Computed values

MgSc4Zr (space group P4/mmm) was studied in DFT (PBEsol), where its average volume per atom equals 23.0 Å3/atom.
Hf substituting for Ti (next to 2 C and 4 N) in Ti3Nb2CN4 (space group C2/m) (11.1% Hf) was studied in r2SCAN meta-GGA, where its electronic density of states near the Fermi level (within about 0.4 eV) equals 0.381 states/eV per atom.
The neutral Sc_Al defect in AlSc2Y (space group No. 123) (32-atom cell) was studied in r²SCAN+SOC, where its electronic density of states near the Fermi level (within about 0.4 eV) equals 1.208 states/eV per atom.
Within r2SCAN meta-GGA, Co6Fe6NiPd (space group No. 38) is found to have an electronic density of states near the Fermi level (within about 0.4 eV) of 0.584 states/eV per atom, a spin polarisation in the vicinity of the Fermi level of -56.06 % and a largest single-site spin moment (m_max) of 3.014 μ_B.
Within r2SCAN meta-GGA, the neutral V_Cu defect in AlBaCuZn (space group No. 160) (32-atom cell) is found to have an average outward displacement of the defect's nearest neighbors of 0.020 Å and a largest host-atom relaxation distance of 0.192 Å.
Within r2SCAN meta-GGA, BaPPd (space group No. 109) is found to have a cell length a of 4.436 Å, a c-axis lattice parameter of 14.68 Å, a volumetric mass density of 6.315 g cm⁻³, a mean nearest-neighbour (NN) spacing of 2.731 Å and a shortest interatomic distance of 2.457 Å.
Within vdW-DF3-opt2, BiGeLiTe3 (11-20) (space group No. 156) (8.5 Å film) is found to have an electron affinity (EA) of 3.98 eV.
AgLaOSe (1 0 0) (space group No. 129) (4.1 Å film) was studied in DFT-LDA, where its electron affinity (EA) equals 3.69 eV.
Au2BiSn (space group No. 187) was studied in r2SCAN meta-GGA, where its electronic density of states near the Fermi level (within about 0.2 eV) equals 0.439 states/eV per atom.
Within PET-OMat-S (machine-learned potential), Pd substituting for Rh (9-fold site) in YRh4Ga6 (space group P-6m2) (1 in 12) is found to have a substitution energy E_sub of 0.09 eV.
BiN2STi4 (11-20) (space group No. 187) (8.0 Å film) was studied in HSE12 (remark: doubtful: it includes the strain energy of another functional's geometry), where its surface energy per unit area equals 1.41 J/m^2.
Within N12-SX, As2BaMgSn (1 0 0) (space group No. 36) (9.1 Å film) is found to have a computed direct gap Eg,dir of 0.791 eV.
Sb substituting for Bi in BaAgBiSe3 (space group P21/m) (1 in 4) was studied in HSE06 hybrid DFT, where its computed widest gap in the density of states around EF equals 1.476 eV and its computed occupied-unoccupied gap equals 1.476 eV.
The (010) surface of Au4ZnGe (space group Fddd) (8.9 Å film) was studied in HSE06 hybrid DFT (remark: doubtful: it includes the strain energy of another functional's geometry), where its surface energy per unit area equals 0.79 J/m^2.
Within r2SCAN meta-GGA, the neutral N_i defect in CuHf3Zn8 (space group No. 8) (36-atom cell) is found to have an electronic density of states near the Fermi level (within about 0.4 eV) of 0.484 states/eV per atom.
Within DFT (PBEsol), In2Pd (1 0 0) (space group No. 140) (13.1 Å film) is found to have an E_vac − EF of 3.90 eV.
Within HSE06 hybrid DFT, the Pt_Si defect in α-FeSi2 (25% Pt) is found to have an electronic density of states near the Fermi level (within about 0.4 eV) of 0.538 states/eV per atom.
Within r2SCAN meta-GGA, Ti substituting for Sc (site 1 of 2) in Sc2S3 (space group Fddd) (1 in 16) is found to have a cell length a of 7.409 Å, a lattice constant b of 10.40 Å, a c-axis lattice parameter of 22.00 Å, an average of the 6 shortest interatomic distances from the doping site of 2.511 Å and a per-atom volume change ΔV/V0 of -0.782 %.
In2IrO6 (space group No. 58) was studied in DFT (PBEsol), where its formation energy equals -1.13 eV atom⁻¹.
Within MACE-MPA-0 (machine-learned potential), Al2Ir3Mo (1 1 0) (space group No. 123) (8.1 Å film) is found to have a surface energy per unit area of 2.42 J/m^2.
A nanosheet of Se3Zr (space group No. 11) (1 layer) was studied in r²SCAN+D3(BJ), where its mean nearest-neighbour (NN) spacing equals 2.539 Å, its distance between the outermost atomic planes equals 6.212 Å, its cell length a equals 3.760 Å and its lattice constant b equals 5.443 Å.
Within HSEsol, Te substituting for Sb (site 1 of 2) in In3GaSb4 (space group C2) (1 in 12) is found to have an electronic density of states near the Fermi level (within about 0.4 eV) of 0.358 states/eV per atom.
Within HSE06 hybrid DFT, the Se_Te defect (site 3 of 3) in Ge5S3SnTe3 (space group No. 1) (1 in 12) is found to have a computed widest gap in the density of states around EF of 0.624 eV and a computed occupied-unoccupied gap of 0.624 eV.
Within DFT (PBEsol), the Ru_Al defect (site 1 of 7) in Al7P5Sb2 (space group No. 8) (1 in 21) (remark: doubtful: the cell isn't fully relaxed) is found to have a cell spin magnetic moment of 0.987 μ_B and a largest single-site spin moment (m_max) of 0.350 μ_B.
Measurements on GaP0.5As0.5 (alloy, F-43m) find a smallest direct gap of 2.04 eV (polycrystal, 1e+17 carriers per cm³, 300 K, electroreflectance). The (010) surface of Ga2PAs (space group P21/m) (9.8 Å film) was studied in r²SCAN+SOC, where its computed direct gap Eg,dir equals 1.113 eV.
A film with its surfaces parallel to the (001) planes of Cu4NiPt4 (about 7 Å thick (on the ordered crystal's own axes), with Li for the outermost Cu) was studied in r2SCAN meta-GGA, where its E_vac − EF equals 4.20 eV.
GaNi2Pt (1 0 0) (space group No. 119) (5.6 Å film) was studied in HISS, where its computed Eg equals 0.00 eV.
Within WC, the S_N defect in Cl11N3P4 (space group No. 146) (1 in 6) is found to have a computed widest gap in the density of states around EF of 1.880 eV and a computed occupied-unoccupied gap of 0.494 eV.
Ce3In4LaPt16 (space group No. 215) was studied in MACE-MPA-0 (machine-learned potential), where its polycrystalline shear wave velocity equals 1.907 km s⁻¹ and its Debye temperature derived from elastic moduli equals 239.1 K.
Within r2SCAN meta-GGA, a sheet of Hf2SSe3 is found to have a computed widest gap in the density of states around EF of 1.043 eV and a computed occupied-unoccupied gap of 1.043 eV.
Within DFT-LDA, AgNRhSr2 (space group No. 123) is found to have an average volume per atom of 20.6 Å3/atom.
Within HSE06 hybrid DFT, the Nb_V defect in AgO7ScV2 (space group No. 5) (1 in 6) is found to have a computed widest gap in the density of states around EF of 3.602 eV and a computed occupied-unoccupied gap of 3.602 eV.